Simulation summary

We ran LDA (VWN) on Sn3PtS8 [P-3m1] (remark: doubtful: it includes the strain energy of another functional's geometry) and found that its mixing energy relative to SnS2 and PtS2 in the P-3m1 structure is -20.30 meV per atom.

We ran RPA@r2SCAN on SnPtS4 [P2/m] and found that its mixing energy relative to SnS2 and PtS2 in the P-3m1 structure is -18.76 meV per atom.